First-principles data

HSE06 run on 4H-SiC (P6_3mc, no. 186), Cl–Ga defect pair (Cl_C–Ga_Si), 4H polytype, charge -1, spin 1/2, on the hexagonal site of C and the hexagonal site of Si, about C1 symmetry finished: total carbon spin population = 0.32 electrons, total chlorine spin population = 0.02 electrons, total gallium spin population = 0.00 electrons, total silicon spin population = 0.66 electrons
r²SCAN on HSE06 geometries run on α-quartz SiO2 (P3221), C on Si's site next to interstitial Na, charge 0, spin 1/2, about C1 symmetry finished: total carbon spin population = 0.68 electrons, total sodium spin population = 0.01 electrons, total oxygen spin population = 0.28 electrons, total silicon spin population = 0.03 electrons
PBEsol on HSE06 geometries run on C (Fd-3m, no. 227), Ge–vacancy pair (Ge_C–V_C), charge +1, spin 1/2, about C2h symmetry finished: total carbon spin population = 0.99 electrons, total germanium spin population = 0.01 electrons